Computed values

RPBE on rescaled r²SCAN geometries run on AlOs in Pm3̄m, No. 221, freestanding [100]-oriented nanowire, 0.83 nm in diameter,, 12 atoms per repeat, as Al6Os6 (remark: not checked against measurements) finished: energy per atom relative to the bulk crystal at 0 K = 1.024 eV atom⁻¹, surface excess energy based on nominal area at 0 K = 2.46 J/m^2
HISS run on a C dangling bond (backed by three C) near the interface of SiO2 on diamond(111), 0.9 Å into the diamond from interface 2, Fermi level at the VBM of diamond, against H2 molecules (remark: one site in one model; not checked against measurements) finished: formation energy starting from the H-saturated site, charge state q = +1 = 2.13 eV, formation energy starting from the H-saturated site, charge state q = 0 = 2.27 eV, formation energy starting from the H-saturated site, charge state q = -1 = 6.01 eV
r²SCAN+rVV10 run on bare GaP(110), etch step HCl(g) → Cl (on 1 Ga) + H (on 1 P) (HCl splitting its H-Cl bond, starting over Ga and P), 1.25 nm² cell (remark: not checked against measurements) finished: initial-state adsorption energy E_ads (negative values indicate binding) = -0.36 eV, reaction energy relative to the separated reactants = -1.40 eV, overall reaction energy of the same dissociative step from non-interacting reactants to the most stable final state found (which may not be bonded as written) = -1.60 eV
r²SCAN+rVV10 run on AlN(0001) with three F for every four top Al atoms, after adsorption of 1.0 HF per nm², 1.00 nm² cell (remark: a rebuilt layer, which a real surface needn't reach; from a provisional projection; the polar slab has an unscreened field) finished: mean H-F ICOHP for added H bonded to 1 F = -6.26 eV, mean H-F bond order (ICOBI) for added H bonded to 1 F = 0.44